DFT results

Formula  Symmetry  Case  Functional  Remark  Defect formation enthalpy ΔHf [eV]
cubic Na3SbO3  I-43m  neutral Sb monovacancy, 28-atom supercell, referenced to the pure elements  RPBE  doubtful: it includes the strain energy of another functional's geometry  7.17
trigonal NbSi2 (niobium silicide)  P3212  neutral Nb monovacancy, 27-atom supercell, Nb-rich conditions  PBEsol  -  4.11
rhombohedral YIn2GaO6 (yttrium indium gallium oxide)  R3  neutral In monovacancy (site 1 of 2), 40-atom supercell, referenced to the pure elements  PBE  -  8.13
orthorhombic Sn3GeO8  Pmm2  neutral Sn monovacancy (site 6 of 6), 24-atom supercell, referenced to the pure elements  PW91  doubtful: it includes the strain energy of another functional's geometry  11.45
theta-Al2O3  C2/m  neutral O monovacancy (site 2 of 3), 30-atom supercell, O-rich conditions  r²SCAN  doubtful: it includes the strain energy of another functional's geometry  7.30
monoclinic GaAlP2 (gallium aluminum phosphide)  Cm  neutral P monovacancy (site 3 of 6), 36-atom supercell, referenced to the pure elements  PET-OMat-S (machine-learned potential)  -  3.63
orthorhombic NaLaZr2O6 (sodium lanthanum zirconium oxide)  Imm2  neutral Na-on-La antisite, 40-atom supercell, referenced to the pure elements  PBEsol  -  8.09
orthorhombic TaNbAsP  Imm2  neutral As-on-Ta antisite, 36-atom supercell, referenced to the pure elements  PBE  doubtful: it includes the strain energy of another functional's geometry  3.84
hexagonal Hf2S (hafnium sulfide)  P63/mmc  neutral interstitial C atom, 24-atom supercell, Hf-rich conditions  PBEsol  -  -1.86
rhombohedral Y2ScAlO6 (yttrium scandium aluminum oxide)  R3  neutral Y monovacancy (site 2 of 2), 40-atom supercell, referenced to the pure elements  PBEsol  -  12.69
tetragonal GePb2  I-4m2  neutral Pb monovacancy (next to 4 Ge), 30-atom supercell, Pb-rich conditions  optB88-vdW  doubtful: it includes the strain energy of another functional's geometry  0.72
rhombohedral Ba2SrWO6 (barium strontium tungsten oxide)  R-3  neutral Ba monovacancy, 30-atom supercell, referenced to the pure elements  PBEsol  -  8.58
double perovskite Cs2AgInBr6  Fm-3m  neutral In monovacancy, 40-atom supercell, referenced to the pure elements  PET-OMat-S (machine-learned potential)  -  3.60
trigonal WMoCSi  P3m1  neutral C monovacancy, 36-atom supercell, referenced to the pure elements  r²SCAN  -  1.81
monoclinic Co2PtPdSi4 (cobalt platinum palladium silicide)  Pm  neutral Pt-on-Co antisite (next to 2 Co, 2 Pd and 6 Si), 32-atom supercell, referenced to the pure elements  PBE  doubtful: it includes the strain energy of another functional's geometry  -0.06
tetragonal Mg2SnSiN4  I-4  neutral Mg-on-Si antisite, 40-atom supercell, referenced to the pure elements  r²SCAN  doubtful: it includes the strain energy of another functional's geometry  5.96